Computed values

SrMg2Si2 in I4/mmm, on the lattice of BaMg2Si2 | HSE | average DOS within approximately ±0.2 eV of the Fermi level: 0.171 states/eV per atom